Simulation summary

With optB88-vdW//r2SCAN+rVV10, we obtain for the reaction HfCp(NMe2)3 → Hf(C5H5)(NMe2)2* + NMe2* (HfCp(NMe2)3 = (cyclopentadienyl)tris(dimethylamido)hafnium) at a full inhibitor layer of butanethiol (bound by BuSH → C4H9S* + ½ H2; 6.1 per nm²) on bare W(110) (1.48 nm² cell) (remark: not checked against measurements; from a constrained structure, not a true saddle) a transition-state level, with the zero of energy at the separated reactants of 8.80 eV, a transition-state energy relative to the adsorbed state of 9.53 eV and a ΔETS, inhibited minus uninhibited surface, each at its best site of 11.04 eV.
Calculations on the reaction O-H* + ZrCp(NMe2)3 → O-Zr(C5H5)(NMe2)2* + HNMe2 (ZrCp(NMe2)3 = (cyclopentadienyl)tris(dimethylamido)zirconium) at a full inhibitor layer of aniline (bound by aniline + OH* → C6H6N* + H2O; 4.2 per nm²) on amorphous HfO2 with 6.7 OH per nm² (1.19 nm² cell) with HSE06-D3(BJ)//r2SCAN+rVV10 (remark: not checked against measurements; a surface atom is drawn up, over an unknown barrier; from a constrained structure, not a true saddle; one patch of a glass that a learned potential made) yield a transition-state level, with the zero of energy at the separated reactants of 1.48 eV and a transition-state energy relative to the adsorbed state of 2.28 eV.
With optB88-vdW//r2SCAN+rVV10, we obtain for the reaction Co(CO)3(NO) → Co(CO)2(NO)* + CO* at a full inhibitor layer of aniline (bound by aniline → C6H6N* + ½ H2; 5.4 per nm²), less one molecule per cell, on bare Cu(111) (1.48 nm² cell) (remark: not checked against measurements; the top may be a constrained point on the way into the layer) a transition-state level, with the zero of energy at the separated reactants of 1.48 eV, a transition-state energy relative to the adsorbed state of 1.87 eV and a ΔETS, inhibited minus uninhibited surface, each at its best site of 1.91 eV.
With rev-vdW-DF2//r2SCAN+rVV10, we obtain for the reaction MoCl5 → MoCl4* + Cl* at a full inhibitor layer of CF3C2H4SH (bound by CF3C2H4SH → C3H4SF3* + ½ H2; 5.6 per nm²), less one molecule per cell, on clean TiN (100) facet (surface cell area 1.78 nm²) (remark: not checked against measurements) a transition-state level, with the zero of energy at the separated reactants of 1.17 eV and a ΔETS, inhibited minus uninhibited surface, each at its best site of 6.00 eV.